At the rev-vdW-DF2 level, CH3 adsorbed on Al-terminated RuAl(100) (remark: this method missed its lab check) shows an adsorption energy, with more negative values meaning stronger binding of -2.35 eV and a formation energy referenced to gas-phase CH$_{4}$ and H$_{2}$ of 0.11 eV.
According to optB88-vdW//rev-vdW-DF2, SiFI3 adsorbed on Si-terminated hexagonal MoSi2(10-11) (remark: the same calculation in rev-vdW-DF2 missed its lab check) has an adsorption energy, with more negative values meaning stronger binding of -0.82 eV and a formation energy relative to HF(g), SiH$_{4}$(g), HI(g) and H$_{2}$(g) of -4.09 eV.
According to optB88-vdW//rev-vdW-DF2, Si2H6 adsorbed on Rh(111) precovered with 1.3 acac per nm² (1.57 nm² cell, acac: acetylacetonate) (remark: the same calculation in rev-vdW-DF2 missed its lab check on clean surfaces; an adsorbed state may be short-lived; only a state on top of the layer, and a chemisorbed one may have been missed; it may split as it lands) has an adsorption energy, with more negative values meaning stronger binding of -0.35 eV.
At the optB88-vdW//rev-vdW-DF2 level, the C$_{2}$H$_{4}$ adsorbate on the Si termination of TiSi(210) (axis convention b < c < a) (remark: the same calculation in rev-vdW-DF2 missed its lab check) shows an adsorption energy, with more negative values meaning stronger binding of -0.72 eV and a formation energy referenced to gas-phase CH$_{4}$ and H$_{2}$ of 1.60 eV.